Computed values

rev-vdW-DF2//r²SCAN+rVV10 gives SiH2(NEt2)2 adsorbed on bare hexagonal La2O3(0001) (0.62 intact molecules per nm²) (remark: not checked against measurements) an adsorption energy (negative if bound) of -1.53 eV.

DD-PBE0 on HSE06 geometries gives W at the Hf position neighboring Y at the Hf position in hafnium zirconium oxide HfZrO4 (space group Pc, No. 7) (polar orthorhombic phase, Hf and Zr in alternate (001) planes, charge -1, spin 1, about C1 symmetry, nucleus: Hf with 7 O at 2.05 to 2.25 Å, 3.53 Å from the atom with the most spin) (remark: hardly checked against measurements for such a metal; the isotropic part lacks core polarization) an isotropic ¹⁷⁷Hf hyperfine coupling a of 4.45 MHz and an axial ¹⁷⁷Hf hyperfine coupling b (A∥ = a + 2b) of 0.29 MHz.

r²SCAN-D4/SMD//B3LYP-D4 predicts that the aqueous cleavage of the Si-O bond of Si(OH)2-O in the ring Si(OH)2O(SiH2O)3 (a cluster model of SiO2) by F⁻ with NH4⁺ (microsolvated by 3 additional H2O, c(preassociated etchant) = 1 mol/L, associative path) (remark: this method missed its lab check) has a Gibbs energy of the reactant complex relative to the separated reactants (25 °C) of 8.1 kJ/mol, a Gibbs energy of the first transition state relative to the separated reactants (Si-F forms, 25 °C) of 35.4 kJ/mol, a Gibbs energy of the intermediate relative to the separated reactants (adduct, 25 °C) of 20.4 kJ/mol, a Gibbs energy of the second transition state relative to the separated reactants (Si-O breaks, 25 °C) of 53.8 kJ/mol and a Gibbs energy of the product complex relative to the separated reactants (25 °C) of 18.4 kJ/mol.

r²SCAN+rVV10 on rescaled rev-vdW-DF2 geometries gives outward diffusion of F at the Ru(0001) surface (the most weakly bound atom of an adsorbed layer of 5.2 F atoms/nm² (3 per cell), with the others left on the surface, from its most stable site 2.15 to 4.3 Å deep to that on the surface) (remark: not checked against measurements; metastable, as a structure with a displaced host atom lies lower; the saddle leads to a state with a displaced host atom; the saddle leads to a state with another adatom moved; not the effective barrier, as the route passes a lower minimum that would trap the atom) an energy of the saddle point relative to the starting site (without zero-point energy) of 1.56 eV.

r²SCAN predicts that 4H-SiC (space group P6₃mc) in which Mg replaces 6.25% of the C atoms (3.0×10²¹ cm⁻³) (periodic array of neutral dopants, site beside 4 Si (quasi-cubic), at the undoped r2SCAN lattice, site symmetry 1, no spin-orbit coupling) (remark: not checked against measurements; the structure may be peculiar to so small a cell; another form is close in energy, and other methods may prefer it) has a calculated mean energy of the second-lowest impurity band in the gap (above the valence band edge) of 2.31 eV, a calculated bottom of the second-lowest impurity band in the gap (above the valence band edge) of 2.08 eV, a calculated top of the second-lowest impurity band in the gap (above the valence band edge) of 2.49 eV, a filling of the second-lowest impurity band in the gap of 100 %, a share on Mg of the second-lowest impurity band in the gap of 5 % and a share on Mg's neighbors of the second-lowest impurity band in the gap of 42 %.

PBEsol with a finer k-mesh on r²SCAN+rVV10 geometries predicts that an MFM capacitor at V = 0 (film: Pca21 Hf0.5Zr0.5O2 (001), both electrodes: TiN (111) with Ti termination) (8 cation planes thick, ordered alloy, rock-salt TiN strained to fit the film, abrupt single-domain model, polarization counted from cubic fluorite, with 1/2 O removed and 1/2 N added for each outermost cation at its top interface, at the bottom electrode) (remark: the same calculation in r2SCAN+rVV10 missed its lab check; includes any change in the interface's bonding) has a change in the electron barrier on polarization switching (pointing away from the electrode minus toward it) of 0.50 eV.

HSE gives a Ni interstitial defect in ζ-Nb2O5 (remark: a further charge may be stable; a lower state may be missing; this method missed its lab check) a highest stable charge of 4 e and a lowest stable charge of 0.00 e.

r²SCAN gives an O atom (bonded to 4 Zn; 3.08 Å from the defect) at an O vacancy (charge +2; the missing O was bonded to 1 In and 3 Zn; nearest metals Zn at 2.2 Å, Zn at 2.2 Å, In at 2.6 Å, Zn at 2.6 Å and Zn at 3.5 Å) in amorphous InZnO_x (In/Zn = 1/3) (remark: such values missed their lab check; a learned potential made the glass) a quadrupole coupling C_Q of ¹⁷O of 3.21 MHz and a field-gradient asymmetry η of 0.64.

B3LYP-D4/C-PCM gives the second intermediate in the aqueous cleavage of the Si-Si bond of SiH(OH)-SiH2 in the ring SiH(OH)(SiH2)5 (a cluster model of amorphous silicon) by HF2⁻ (3 further explicit waters, etchant at 1 mol/L, associative path; at this point: with the bond broken and a new group on the center) a Si-Si distance (bond to the leaving group) of 4.285 Å, a Si-F distance (new bond) of 1.648 Å and an angle between the new bond and the bond to the leaving group of 115 degrees.

PBE0-D3(BJ)//ωB97X-D3(BJ) gives gaseous Ru(OH)Cl3 an energy of the triplet relative to the singlet of 21.4 kJ/mol.

r²SCAN+rVV10 gives a shorted capacitor of wurtzite Al0.67Sc0.33N (0001) on Ti-ended TiN(111) and under W(110) (8 cation planes thick, ordered alloy with zigzag chains of the rarer cation, rock-salt TiN and bcc W strained to fit the film, abrupt single-domain model, polarized away from the top interface, at the interface that the polarization points away from) (remark: not checked against measurements; the bottom electrode is strained by up to 5.6%) a distance from the film's outermost cations to the electrode's first plane of 2.57 Å, a buckling of the electrode's first plane of 0.25 Å, a Bader charge of the nearer half of the electrode of 3.31 e/nm², a mean Bader charge of the film's outermost N of -2.00 e and a greatest height of the film's N beyond its outermost cations of 0.91 Å.

HSE predicts that Y at the Hf position neighboring Y at the Hf position in zircon-type HfSiO4 (charge 0, spin 1, about C2h symmetry, nucleus: O with 1 Si at 1.68 Å and 2 Y at 2.35 to 2.45 Å, with the most spin, mean of 2 alike) has an isotropic ¹⁷O hyperfine coupling a of -21.7 MHz, an axial ¹⁷O hyperfine coupling b (A∥ = a + 2b) of -58.5 MHz, a quadrupole coupling eQVzz/h of ¹⁷O of -13.3 MHz, a field-gradient asymmetry η of 0.46, a net spin on the atom (in its Voronoi cell) of 0.778 electrons and a net s spin on the atom (in its PAW sphere) of 0.011 electrons.